Simulation summary

| Crystal | System | Theory | Remark | r(Mo–H) for the bond formed, product structure [Å] |
|---|---|---|---|---|
| SiOCH modeled as methylated amorphous SiO$_{2}$ with 2.8 Si-CH$_{3}$ and 1.4 OH groups per nm², following O-H* + MoO$_{2}$Br$_{2}$ → O-MoO$_{2}$Br* + HBr | reaction MoO2Br* + H2 → MoHO2* + HBr, supercell area of 1.45 nm² | r²SCAN+rVV10 | one patch of a glass that a learned potential made; the slab may have a lower form | 1.72 |
| Cu2O(100) with 5.6 bridging OH per nm² (a model of copper's native oxide), carrying the product of Mo(CO)6 → Mo(CO)5* + CO | reaction Mo(CO)5* + H2 → Mo(CO)4(H2)* + CO, 1.43 nm² cell | r²SCAN+rVV10 | - | 2.03 |
| amorphous TiO2 with 4.1 OH per nm², carrying the product of O-H* + MoF6 → O-MoF5* + HF (with that O pulled off the surface in the product's settled form) | reaction MoOF5* + H2 → MoHOF4* + HF, 1.46 nm² cell | r²SCAN+rVV10 | one patch of a glass that a learned potential made; the precursor's own reaction is doubtful; the reference surface relaxed to a lower form; the surface rearranged as it relaxed | 1.69 |